First-principles data

r²SCAN+rVV10 predicts that Mo(CO)₆ adsorbate on a clean In₀.₅Ga₀.₅As(110) substrate (molecularly adsorbed at 0.69 per nm²) (remark: the alloy is an ordered stand-in) has a shortest nonbonded O···In distance between adsorbate O and surface In of 2.79 Å and a maximum adsorption-induced Mo–C bond length change of -0.021 Å.